Simulation summary

compound & space group & case & measured & functional & result \\
\hline
Sc3AlN4 & I4/mmm & +1% biaxial strain in the (001) plane, other dimensions held & - & mBEEF & strain energy E$_s$ 3.336 meV per atom; direction-averaged in-plane stress σ$_{ip}$ (positive for tension) 4.569 GPa \\
InGa$_3$Al$_3$N$_7$ & R3m & - & - & r²SCAN-L & harmonic mean of the directional hole effective masses 0.678 m₀ \\
ZrNi2P2 & P-3m1 & - & - & PET-OMat-S (machine-learned potential) & cell volume per atom 14.5 Å³/atom \\
Y$_2$HfO$_5$ & Cmcm & - & - & HSE06 & computed lowest direct bandgap 5.957 eV \\
PdAlTe$_4$ & C2/m & biaxial ε$_∥$ = -0.8%, (001) plane & - & HSE06 & average DOS within approximately ±0.2 eV of the Fermi level 0.333 states/eV per atom \\
MgZn$_3$S$_3$Se & R3m & - & - & HSE06+BSE & n(589 nm) with excitonic effects 2.587 \\
Rh7Ga & Fm-3m & - & - & r2SCAN & enthalpy of formation -0.18 eV/atom \\
YScIn$_2$N$_4$ & R3m & - & - & vdW-DF-cx & m$_e$* 0.38 m₀ \\
CaAgIn5 & P4/mmm & - & - & r2SCAN & mass density 6.831 g/cc; ⟨d$_{NN}$⟩ 2.989 angstrom; unit-cell edge length a 4.824 angstrom; unit cell dimension c 7.543 angstrom; avg. NN distance at the Ag site (8 neighbors) 2.880 angstrom \\
SrBO3 & P1 & - & - & r2SCAN & mass density 3.558 g/cc; ⟨d$_{NN}$⟩ 1.592 angstrom; unit-cell edge length a 3.735 angstrom; length of lattice vector b 5.139 angstrom; unit cell dimension c 7.663 angstrom; Sr-site bond distance averaged over the first neighbor shell 2.596 angstrom \\
Kr & P6$_3$/mmc & - & Kr (solid, Fm-3m): band gap = 11.62 eV (4.2 K, exciton absorption series limit) & r²SCAN+D3(BJ) & computed lowest direct bandgap 8.045 eV \\
ThNF & R-3m & - & - & PBEsol & lowest optical phonon frequency at Γ (imaginary shown as negative) 100.1 cm-1 \\